crystal, space group, system, experimental value, functional, remark, result
MgTaHg6, "P-6m2, #187", -, -, GGA-PBE, -, volume per atom 21 Å^3/atom
Sc4CdPb, "P-6m2, #187", -, -, GGA-PBEsol, -, electronic density of states near the Fermi level (within about 0.2 eV) 1.396 states/eV per atom
BeMg3Hg3Te7, R3m, -, -, LDA, doubtful: the gap is so narrow that the bands may be inverted, m_e* 0.04 mₑ
ZnSiSb2, "R3m, #160", at the lattice parameters of ZnSiBi2, -, GGA-PBE, -, electronic density of states near the Fermi level (within about 0.2 eV) 0.262 states/eV per atom; Fermi velocity averaged over the Fermi surface 4.040 10⁵ m/s
MoWSe4, -, 2D sheet, -, HSE06@PBE, -, computed E_g (direct) 2.134 eV
MgZnSe2, "R3m, #160", -, -, GGA-PBE, -, bulk modulus B 48 GPa
PbCd2SeTe2, Imm2, at 4 GPa, -, LDA, -, volume per atom 32 Å^3/atom
Nb2Ta2CN3, "Cmmm, #65", -, -, GGA-PBEsol, -, E_form -1.1 eV/atom
SbB2N3, R32, on the lattice of AlB2N3, -, rVV10, -, computed energy gap 0.0 eV
In5AlN6, "R3, #146", -, -, PET-OMAD-S (machine-learned potential), -, volume per atom 15 Å^3/atom
MgZnO2, "Pmma, #51", -2% isotropic strain within the (100) plane, Mg0.5Zn0.5O (alloy): band gap = 4.5 eV (film), GLLB-SC, -, computed energy gap 3.8 eV
ScInAlN3, I4mm, -, -, GGA-PBEsol, doubtful, m_e* 0.29 mₑ
Hg3Zn5Se8, Pm, -, -, GGA-PBE, -, unit-cell edge length a 7.267 angstrom; unit-cell edge length b 4.182 angstrom; c-axis lattice parameter 13.97 angstrom; ρ 6.193 g/cm^3; nearest-neighbor distance averaged over all atoms 2.526 angstrom; interaxial angle β in the conventional cell 99.87 degrees
antifluorite Li2S, "Fm-3m, #225", +2% biaxial (001) strain at constant perpendicular cell length, -, HSE06@PBE, -, computed energy gap 4.2 eV
HfFe5Sn2Ge2, "Cm, #8", -, -, MACE-MPA-0 (machine-learned potential), without LO-TO splitting, highest optical phonon frequency at Γ 206 cm⁻¹
Ta5N6, "P63/mcm, #193", +0.5% uniaxial deformation along [11-20], -, GGA-PBE, -, mean ε_trans -0.125 %
Bi2Ga2Al2Se9, "Pbam, #55", -, -, MACE-MPA-0 (machine-learned potential), -, lowest ω_opt(Γ) (< 0 if imaginary) -97.93 cm⁻¹
KScHf2O6, "Amm2, #38", -, -, GGA-PBEsol, -, E_form -3.2 eV/atom
TiZn2, Fd-3m, started as Fd-3m, -, GGA-PBE, doubtful: it includes the strain energy of another functional's geometry, relative energy vs. the P63/mmc polymorph -25.22 meV per atom
SeMoO6, P4/mmm, at 7.5 GPa, -, r²SCAN, -, electronic density of states near the Fermi level (within about 0.2 eV) 0.245 states/eV per atom
ThRh2Si2, "I4/mmm, #139", +1.2% isotropic strain within the (100) plane, -, r²SCAN, -, electronic density of states near the Fermi level (within about 0.2 eV) 0.499 states/eV per atom; total energy per atom referenced to zero strain 4.269 meV per atom; mean in-plane stress (negative in compression) 3.292 GPa
TaSi3Ge4, P-43m, -, -, GGA-PBE, -, lowest ω_opt(Γ) (< 0 if imaginary) 67.56 cm⁻¹
Co3Ni3PdZn, "P4mm, #99", -, -, MACE-MPA-0 (machine-learned potential), -, Hill shear modulus 86.50 GPa; Hill Young's modulus E_H 225.3 GPa; elastic constant C11 321.4 GPa; elastic constant C12 86.23 GPa; elastic constant C13 161.4 GPa; elastic constant C33 249.5 GPa
TiSi2O6, "C222, #21", "P2 configuration, 33% heteroatomic pairs", -, LDA, -, energy difference ΔE with respect to the C222 arrangement having 67% dissimilar-atom pairs 10.79 meV per atom